DFT results

vdW-DF2 predicts that a (1 1 0) slab of Sc5Co4Pd intermetallic (P4/mmm) (6.5 Å thick film) has an electronic density of states near the Fermi level (within about 0.2 eV) of 0.949 states/eV per atom.

HSE06 hybrid DFT predicts that a (001) film of AuIn (about 13 Å thick) (remark: doubtful) has an electronic density of states near the Fermi level (within about 0.2 eV) of 0.317 states/eV per atom.

r2SCAN meta-GGA gives a (1 1 0) slab of RuNi4Al5 intermetallic (P4/mmm) (4.1 Å thick film) an electronic density of states near the Fermi level (within about 0.2 eV) of 0.598 states/eV per atom.

HSE06 hybrid DFT predicts that a (1 0 0) slab of La3GeS2 (Immm) (8.5 Å thick film) has an electronic density of states near the Fermi level (within about 0.2 eV) of 0.446 states/eV per atom.

HSE06 hybrid DFT gives the (110) surface of WMoAl2 (P4mm) (4.6 Å film) an electronic density of states near the Fermi level (within about 0.2 eV) of 0.257 states/eV per atom.

DFT (PBEsol) predicts that a (0001) slab of PtNi2Cu3 intermetallic (R-3m) (12.5 Å thick film) has an electronic density of states near the Fermi level (within about 0.2 eV) of 0.967 states/eV per atom and a largest local spin magnetic moment μ_spin of 0.486 Bohr magnetons.

N12 gives a (11-20) film of IrRhNi2Al4 intermetallic (slab thickness ca. 8 Å, Miller indices {110} in the underlying cubic lattice, Ga substitution at the outermost Al positions) an electronic density of states near the Fermi level (within about 0.2 eV) of 0.459 states/eV per atom.

r2SCAN meta-GGA predicts that NbV5W4 (P4/mmm) has an electronic density of states near the Fermi level (within about 0.2 eV) of 0.986 states/eV per atom.

MS-B86bl predicts that a sheet of Hf2TiSe4Te2 (Cm) (2 ML) has an electronic density of states near the Fermi level (within about 0.2 eV) of 0.224 states/eV per atom.

r2SCAN meta-GGA predicts that the (110) surface of HfZr2Ag (P4/mmm) (4.4 Å film) has an electronic density of states near the Fermi level (within about 0.2 eV) of 1.112 states/eV per atom.

OFR2 gives a (1 0 0) slab of Zr4NiGa intermetallic (I422) (13.3 Å thick film) an electronic density of states near the Fermi level (within about 0.2 eV) of 1.245 states/eV per atom.

DFT (PBEsol) gives the (001) surface of Ti2MoGe6 (C222) (6.7 Å film) an electronic density of states near the Fermi level (within about 0.2 eV) of 0.969 states/eV per atom.

optPBE-vdW gives the (10-10) surface of AuPd2InSn2 (P-3m1) (15.9 Å film) an electronic density of states near the Fermi level (within about 0.2 eV) of 0.481 states/eV per atom.

r2SCAN meta-GGA gives a (110) film of ScHf3Pt2 intermetallic (ca. 8 Å thick, in the ordered crystal's own setting, outermost Sc sites occupied by Ti) an electronic density of states near the Fermi level (within about 0.2 eV) of 0.753 states/eV per atom, an electron spin polarization in an energy window around E_F of 5.42 % and a largest local spin magnetic moment μ_spin of 0.935 Bohr magnetons.

r2SCAN meta-GGA predicts that the (100) surface of TiTe (Pnma) (10.1 Å film) has an electronic density of states near the Fermi level (within about 0.2 eV) of 0.887 states/eV per atom.

r2SCAN meta-GGA predicts that the (10-10) surface of Ti2Cu3Si (P63/mmc) (4.2 Å film) has an electronic density of states near the Fermi level (within about 0.2 eV) of 0.740 states/eV per atom and an electron spin polarization in an energy window around E_F of 19.77 %.

DFT-LDA predicts that a (10-10) slab of PdNiIn3 intermetallic (P-3m1) (15.4 Å thick film) has an electronic density of states near the Fermi level (within about 0.2 eV) of 0.409 states/eV per atom.

r2SCAN meta-GGA gives a (0001) slab of Fe3Pt intermetallic (P6_3/mmc) (6.4 Å thick film) an electronic density of states near the Fermi level (within about 0.2 eV) of 1.031 states/eV per atom, an electron spin polarization in an energy window around E_F of -80.80 % and a largest local spin magnetic moment μ_spin of 3.149 Bohr magnetons.

HSE06 hybrid DFT gives a (1 0 0) slab of lanthanum rhodium nickel phosphide (LaRhNiP2) (P4/nmm) (6.1 Å thick film) an electronic density of states near the Fermi level (within about 0.2 eV) of 0.236 states/eV per atom.

r2SCAN meta-GGA gives a (11-20) slab of potassium magnesium cobalt hydride (K2MgCoH6) (P-3m1) (8.6 Å thick film) an electronic density of states near the Fermi level (within about 0.2 eV) of 0.332 states/eV per atom.

rev-vdW-DF2 gives a (101) film of Ca5Ag4Zn (about 7 Å thick ({510} on the underlying cubic axes), with Cu for the outermost Ag) an electronic density of states near the Fermi level (within about 0.2 eV) of 0.604 states/eV per atom.

HSE06 hybrid DFT predicts that CoNi2Al2 intermetallic (R-3m) has an electronic density of states near the Fermi level (within about 0.2 eV) of 0.268 states/eV per atom, an electron spin polarization in an energy window around E_F of 20.07 % and a largest local spin magnetic moment μ_spin of 1.716 Bohr magnetons.

SOGGA gives a (0 0 1) slab of Zr8CN2 (C2/m) (9.7 Å thick film) an electronic density of states near the Fermi level (within about 0.2 eV) of 1.133 states/eV per atom.

r2SCAN meta-GGA gives a (1 1 0) slab of ZrAg2In intermetallic (Fm-3m) (7.1 Å thick film) an electronic density of states near the Fermi level (within about 0.2 eV) of 0.640 states/eV per atom.